First-principles data

triclinic Ba4NiPt7P12 [P-1, No. 2] was studied in PBEsol, where its mean distance from Ni to its 4 nearest neighbours equals 2.210 Å. Ba2MgSn6 [P-3m1] was studied in MACE-MPA-0 (machine-learned potential), where its bulk modulus equals 36 GPa. Within r2SCAN, the monoclinic Fe13Si2(100) surface [C2/m, No. 12] (11.3 Å thick) is found to have a density of states within about 0.2 eV of the Fermi level of 0.623 states/eV per atom, a spin polarisation near the Fermi level of -30.84 % and a largest spin moment on one atom of 2.943 μB. Within r²SCAN+rVV10, CoAl [P3m1] is found to have a magnetic moment of 0.7 μB per atom. Within MACE-MPA-0+D3(BJ) (machine-learned potential), Cd incorporated on the Al sublattice in tetragonal AlB2As3 [I-4m2, No. 119] (1/9 substitution) is found to have a substitution energy of 0.9 eV. K2NaLiTe2 [P-4m2] was studied in PBEsol (remark: doubtful), where its hole mass (harmonic mean over directions) equals 0.652 m_e. cubic CaB12Sn [Fm-3m, No. 225] was studied in HSE06, where its calculated widest gap near the Fermi level equals 0.924 eV and its calculated gap between filled and empty levels equals 0.924 eV. Within HSE06, Nb substituting for Ti in Ti3Ag3S8 [R-3m] (1 in 6) is found to have a density of states within about 0.4 eV of the Fermi level of 0.186 states/eV per atom.